TbCuGeH2 (P63/mmc, No. 194) | r2SCAN | resistivity ρ at 300 K 15.7 μΩ·cm
Ni3GaTe2 (R3m) | r2SCAN | resistivity ρ at 300 K 21.9 μΩ·cm
U2Mo intermetallic (P6/mmm, No. 191) | r2SCAN | resistivity ρ at 300 K 53.1 μΩ·cm
Zn3Al intermetallic (P4/mmm, No. 123) | r2SCAN | resistivity ρ at 300 K 4.4 μΩ·cm
magnesium copper germanide (MgCuGe) (P4/nmm, No. 129) | r2SCAN | resistivity ρ at 300 K 8.9 μΩ·cm
SrCaPt2Cd (Pnma) | r2SCAN | resistivity ρ at 300 K 36.4 μΩ·cm
rhodium palladium cadmium silicide (Rh4Pd6CdSi5) (Pm, No. 6) | PBEsol | resistivity ρ at 300 K 36.0 μΩ·cm
Zr5ReOs4 intermetallic (R-3m, No. 166) | r2SCAN | resistivity ρ at 300 K 3.2 μΩ·cm
MoZnAl2 intermetallic (I4/mmm, No. 139) | r2SCAN | resistivity ρ at 300 K 14.0 μΩ·cm
lithium yttrium nitride (Li2Y6N7) (R-3m, No. 166) | PBEsol | resistivity ρ at 300 K 85.0 μΩ·cm
Mg2Hf3N5 (R-3m) | r2SCAN | resistivity ρ at 300 K 104.8 μΩ·cm
MoZnGa2 intermetallic (I4/mmm, No. 139) | r2SCAN | resistivity ρ at 300 K 13.4 μΩ·cm